Computed values

crystal	space group	method	barrier height E_hop for site-to-site electron hopping [eV]
LBO (LiB3O5)	Pna21	r²SCAN	0.60
M'-lutetium tantalate	-	r²SCAN	0.19